[DFT-PBEsol] La3SSb2 in P-3m1, trigonal: formation enthalpy = -1.55 eV/atom
[DFT (r2SCAN)] ZrTaCo2Ni2 in Imm2: mixing energy relative to ZrTaCo4 and ZrTaNi4 in the F-43m structure = 19.63 meV atom⁻¹
[DFT-PBEsol] (001) Al8Cr surface in I4/mmm, tetragonal, 7.8 Å thick (remark: doubtful): spin polarization around the Fermi energy = -7.93 %
[DFT-PBEsol] (010) IrPdSi2 surface in P2_1/m, monoclinic, 3.5 Å thick: workfunction = 4.71 eV
[WC] Ba2Mg3Si4 in C2/m, monoclinic, Al_Mg defect (site 2 of 3), 8.33% Al doping: average DOS within approximately ±0.4 eV of the Fermi level = 0.307 states/eV per atom
[SG4] chalcopyrite cadmium tin diarsenide: computed HOMO-LUMO gap = 0.030 eV
[r²SCAN+D3(BJ)] ScBiSe3 in Cm: lattice parameter a = 6.898 angstrom, b = 3.983 angstrom, lattice parameter c = 9.856 angstrom, volumetric mass density = 6.190 g/cm^3, mean NN distance = 2.743 angstrom, mean bond length at the Bi site for 6-fold coordination = 2.956 angstrom
[hybrid DFT (HSE06)] Sr2TeBr2 in P-3m1, (11-20) surface, 7.1 Å film: γ_surf = 0.42 J m-2
[HISS+SOC] AsGa3In2P4 in Cm, monoclinic: computed bandgap energy = 2.01 eV
[PET-MAD-S 1.6 (machine-learned potential)] Ca4InPd in C2/c, monoclinic: formation enthalpy = -0.49 eV/atom
[hybrid DFT (HSE06)] (11-20) AuInLaPd surface in R3m, rhombohedral, 4.7 Å thick: workfunction = 2.99 eV
[r²SCAN+D3(BJ)+SOC] A15 SbV3, Sn_Sb defect, 1-in-8 replacement: average DOS within approximately ±0.4 eV of the Fermi level = 0.792 states/eV per atom